Simulation summary

The reaction O-H* + AlCl3 → O-AlCl2* + HCl at a full inhibitor layer of (dimethylamino)trimethylsilane (bound by SiMe3(NMe2) + H* → SiC3H9* + C2H7N; 0.7 per nm²) on methylated amorphous SiO2 with 2.8 × 10¹⁴ Si-CH3/cm² and 1.4 × 10¹⁴ OH/cm² (SiOCH model) (1.45 nm² cell) was studied in rev-vdW-DF2//r2SCAN+rVV10 (remark: not checked against measurements; from a constrained structure, not a true saddle; one patch of a glass that a learned potential made; the slab may have a lower form), where its transition-state energy (relative to the separated reactants) equals 0.70 eV, its activation barrier (from the adsorbed state) equals 1.74 eV and its shift of the transition-state energy by the inhibitor (inhibited less uninhibited surface, each at its best site) equals 1.27 eV.
The reaction N-H* + MoO2Cl2 → N-MoO2Cl* + HCl at a full inhibitor layer of trichloro(propyl)silane (bound by Si(nPr)Cl3 + H* → SiC3H7Cl2* + HCl; 2.6 per nm²) on amorphous Si3N4 with 4.3 NH2 and 4.3 NH per nm² (1.16 nm² cell) was studied in rev-vdW-DF2//r2SCAN+rVV10 (remark: not checked against measurements; from a constrained structure, not a true saddle; its edge-sharing tetrahedra may be unusually reactive; one patch of a glass that a learned potential made; the products lie above the transition state; the slab has a lower form), where its transition-state energy (relative to the separated reactants) equals 0.51 eV.
Within optB88-vdW//r2SCAN+rVV10, the reaction Hf(OtBu)4 → Hf(OtBu)3* + OtBu* (Hf(OtBu)4 = tetrakis(tert-butoxo)hafnium) at a full inhibitor layer of bis(dimethylamino)dimethylsilane (bound by SiMe2(NMe2)2 → SiC6H17N2* + ½ H2; 1.9 per nm²), less one molecule per cell, on clean Ru(0001) surface (1.57 nm² cell) (remark: not checked against measurements) is found to have a transition-state energy (relative to the separated reactants) of 1.41 eV, an activation barrier (from the adsorbed state) of 3.11 eV and a shift of the transition-state energy by the inhibitor (inhibited less uninhibited surface, each at its best site) of 3.33 eV.
The reaction Hf-O + H2O → Hf-OH + H-O of one molecule with one Hf-O bond in a-HfO2 (at one 2.2 Å bond picked as typical, with the attacked Hf bonded to 6 O, and the leaving O to 4 Hf at angles of 99°, 102° and 105° to the bond) was studied in r2SCAN on r2SCAN+rVV10 geometries (remark: barely checked against measurements; a learned potential made the glass; other bonds change too; probably about 0.2 eV too low, to judge by coupled cluster on molecules; the search is unsure in glasses with a metal; the attacked bond doesn't fully break; a higher saddle may lie on the way), where its transition-state energy (relative to the free gas and the empty glass) equals 1.99 eV.